First-principles data

With DFT-HSE06, we obtain for C on Ga's site in zinc-blende GaSb (F-43m) (charge +1) a nearest-neighbor C–Sb distance (4 Sb atoms) of 2.31 Å and a C–Sb stretching force constant for the 4 nearest Sb neighbors of 4.4 eV/Å².